[r²SCAN+D3(BJ)] InAl2GaAs2Sb2 [Cm] (remark: doubtful: it includes the strain energy of another functional's geometry): energy of mixing from InAl3As2Sb2 and InGa3As2Sb2 in the Cm structure = -8.843 meV/atom